First-principles data

compound	space group	theory	result
Ni₆ZnGa	P4/mmm	r²SCAN	mean Bader atomic volume of nickel 11.2 Å3; mean Bader atomic volume of zinc 10.4 Å3; mean Bader atomic volume of gallium 10.9 Å3
YZr₂	Cmcm	r²SCAN	mean Bader atomic volume of yttrium 22.0 Å3; mean Bader atomic volume of zirconium 28.2 Å3
C₈H₂Ag₅N₅O₉	P1̄	r²SCAN+rVV10	mean Bader atomic volume of silver 18.7 Å3; mean Bader atomic volume of carbon 10.3 Å3; mean Bader atomic volume of oxygen 13.4 Å3; mean Bader atomic volume of nitrogen 7.8 Å3; mean Bader atomic volume of hydrogen 4.9 Å3
CsKGeSe₂S	C2/m	r²SCAN+rVV10	mean Bader atomic volume of cesium 38.4 Å3; mean Bader atomic volume of potassium 22.7 Å3; mean Bader atomic volume of germanium 15.2 Å3; mean Bader atomic volume of selenium 40.2 Å3; mean Bader atomic volume of sulfur 37.5 Å3